First-principles data

When Ag1 Cl1 Ga1 Sb1 (R3m, no. 160) is calculated with PBE, the unit-cell edge length a is 4.356 Å, the unit-cell parameter c is 21.49 Å, the mass per unit volume is 4.723 g cm⁻³, the nearest-neighbor distance averaged over all atoms is 2.547 Å and the min. internuclear distance is 2.437 Å.

We ran rSCAN on a sheet of Sb2Te3 (R-3m) (2 layers) and found that its EA is 4.22 eV.

We ran PBE on Ti4C3N (R-3m) and found that its unit-cell edge length a is 3.052 Å and its unit-cell parameter c is 29.86 Å.

When a neutral N interstitial in InGaAl2N4 (P-42m) (32-atom cell, from the pure elements) is calculated with PBE (remark: doubtful: it includes the strain energy of another functional's geometry), the formation energy E_f is 4.32 eV.

We ran LDA on a two-dimensional crystal of ordered SnS1.5Se0.5 (Pm, no. 6) (4-layer-thick film) (remark: doubtful: it includes the strain energy of another functional's geometry) and found that its cleavage energy E_cl is 0.18 J m⁻².

When gallium(III) phosphide (GaP) is calculated with GW (G0W0 from PBEsol), the calculated energy gap is 1.97 eV. Experimentally, it has a band gap of 2.26 eV (approximate).

When the (110) facet of MgAgAs-type ScAuSn (d_slab = 9.2 Å) is calculated with PBE, the nearest-neighbor distance averaged over all atoms is 2.770 Å, the height difference between the highest and lowest nuclei in the film is 7.423 Å and the min. internuclear distance is 2.688 Å.

We ran TPSS on ordered Hf0.5Zr0.5O2 (Pc, no. 7) (remark: doubtful: it includes the strain energy of another functional's geometry) and found that its energy relative to the composition-weighted average of HfO2 and ZrO2 in their P21/c forms is 0.951 meV atom⁻¹.

When the (110) surface of rutile GeO2 (P42/mnm) (9.4 Å film) is calculated with r²SCAN, the ionisation energy is 8.01 eV.

We ran r²SCAN on Ca1 Hf2 O12 Sn2 Sr3 (P-4, no. 81) (remark: doubtful: it includes the strain energy of another functional's geometry) and found that its energy relative to the composition-weighted average of Sr2HfSnO6 and Ca2HfSnO6 in their I4/m forms is 3.868 meV atom⁻¹.

We ran PBE on the (110) facet of anatase (titania) (d_slab = 4.0 Å) (remark: doubtful: it includes the strain energy of another functional's geometry) and found that its specific surface energy is 1.43 J m⁻². In the lab, TiO2 (anatase, I41/amd) shows a mean surface energy of 0.7 J/m².

We ran PBE on the (010) facet of tungsten diphosphide (WP2) (Cmc2_1, no. 36) (d_slab = 11.2 Å) and found that its near-Fermi-level density of states (DOS, window half-width ≈ 0.2 eV) is 0.381 states/eV per atom.